Crystal, Space group, System, Theory, Remark, Result, experiment
V₅Ni, Cmmm, pressure: 1.5 GPa, MEAM (force field), -, lowest optical phonon frequency at Γ (imaginary shown as negative) 122.1 cm^-1, -
ordered Sn₀.₁₂₅Ge₀.₆₂₅Si₀.₂₅, Cmm2, -, rVV10, -, formation energy 0.07 eV per atom, -
NbMo₂CrO₆, R3, with the lattice vectors of VMo₂CrO₆, GGA-PBEsol, doubtful; without LO-TO splitting, highest Γ-point phonon frequency 746 cm^-1, -
InGa3P4, R3m, -, GFN1-xTB (tight binding), -, volume 23.2 Å^3/atom, -
TiNi₄Cu, F4̄3m, -, r²SCAN, -, volume 11.6 Å^3/atom, -
MgSO₄, Cmcm, -, LDA, -, formation energy -2.32 eV per atom, formation enthalpy = -1284.9 kJ/mol (298 K)
MoCoRh₅Pb, Pmmm, -, WC+SOC, -, DOS within ~0.2 eV of EF 0.818 states/eV per atom, -
HfRh₂Zn, P4/mmm, -, r²SCAN, -, resistivity ρ at 300 K 12.6 μΩ-cm, -
MnGaGe, P4/nmm, -3.6% biaxial strain in the (100) plane, HSE, doubtful; without LO-TO splitting, highest Γ-point phonon frequency 273 cm^-1, -
ordered Ta₀.₅Nb₂.₅N₅, Cm, -, r²SCAN, -, average distance d_avg from Ta to the 6 nearest atoms 2.086 angstrom; average distance d_avg from Nb to the 6 nearest atoms 2.091 angstrom, -
CuCdAlSe₃, Cm, -, r²SCAN+D3(BJ)-ATM, -, average electron effective mass 0.12 m_e, -
Zr₆IrPd, I4/mmm, -, rVV10, -, volume 21.0 Å^3/atom, -
NbPt, P4/mmm, on the lattice of NbRh, LDA, -, DOS within ~0.2 eV of EF 0.669 states/eV per atom; average band velocity magnitude at EF 6.128 10⁵ m/s, -
Cd₄HgSeTe₄, I4̄, +1.2% [110] uniaxial strain, r²SCAN, -, calculated Eg^dir 0.749 eV, -
Ta₂WVC₄, Pmm2, -, LDA, -, formation energy -0.20 eV per atom, -
ordered Sc₀.₇₅In₀.₂₅N, Pmmm, (010) in-plane biaxial strain of +1.2%, PBEsol on HSE06 bands + spin-orbit coupling, doubtful, hole mobility μh normal to the plane of strain at room temperature 197.7 cm² V⁻¹ s⁻¹, -
Ti₄GePN₂, P6̄m2, -, r²SCAN+rVV10, -, DOS within ~0.2 eV of EF 0.419 states/eV per atom, -
SrLaKSSe₂, Cmcm, -, HISS+SOC, -, calculated energy gap 3.20 eV, -
Li₂BaTe₂, I4/mmm, -, SCAN+rVV10, doubtful, average electron effective mass 0.42 m_e, -
Sr₂Au₂GeSi, P4mm, -, HSE, doubtful: it includes the strain energy of another functional's geometry, formation energy -0.46 eV per atom, -
MgMn2Hg2Te5, Imm2, -, GGA-PBEsol, not the ground state, bulk modulus B0 41 GPa, -
ordered Hf₀.₇₅Zr₀.₂₅C, Pmmm, -, GGA-PBEsol, -, bulk modulus B0 250 GPa, -
ZnPt2In, Pmm2, +0.5% biaxial strain in the (010) plane, r²SCAN, -, d_max from In to its first coordination shell 3.067 angstrom; out-of-plane strain normal to (010) -0.531 %, -
TiSi₃C₄, P4̄m2, -, WC, -, volume 11.2 Å^3/atom, -